Computed values

At the rev-vdW-DF2//r2SCAN+rVV10 level, the removal of one surface atom as SnBr4(g) on hydroxylated rutile SnO₂(110) bearing 4.7 terminal and 4.7 bridging OH nm⁻², in which Br has replaced 7.0 OH nm⁻² (A = 1.29 nm² per surface cell) (remark: not checked against measurements; an upper bound; sensitive to the slab's thickness) shows a removal energy at the easiest site found, with any ligands taken from the surface of 4.05 eV. At the r2SCAN+rVV10 level, the removal of one surface atom as H2O(g) on SrO-terminated, hydroxylated and reconstructed tetragonal SrTiO₃(001) surface with two-Sr-bridging OH and lattice OH, after uptake of 5.0 HCl per nm² (A = 1.21 nm² per surface cell) (remark: not checked against measurements; a rebuilt layer, which a real surface needn't reach; an upper bound) shows a removal energy at the easiest site found, with any ligands taken from the surface of 0.80 eV.